First-principles data

Formula  Space group  Method  C_V/V (r2SCAN+U, harmonic, T = 298 K) [MJ/(m³·K)]
Li5Cu3Co2O10  C2/m  derived from harmonic phonons (r2SCAN+U, with PBEsol+U's Born charges)  3.70
NiCoF4  Cmmm, #65  derived from harmonic phonons (r2SCAN+U, with PBEsol+U's Born charges)  3.06
Li2CuCoO4  R-3m, #166  derived from harmonic phonons (r2SCAN+U, with PBEsol+U's Born charges)  3.69
FeF2  Pbca, #61  derived from harmonic phonons (r2SCAN+U, with PBEsol+U's Born charges)  3.18
Li3MoO4  Pc, #7  derived from harmonic phonons (r2SCAN+U, with PBEsol+U's Born charges)  3.40
Li6NiCo2O6F3  P2_1/c, #14  derived from harmonic phonons (r2SCAN+U, with PBEsol+U's Born charges)  3.82
Li5VOF5  P4/mmm, #123  derived from harmonic phonons (r2SCAN+U, with PBEsol+U's Born charges)  3.91
NiAs2O6  P-31m, #162  derived from harmonic phonons (r2SCAN+U, with PBE+U's Born charges)  2.86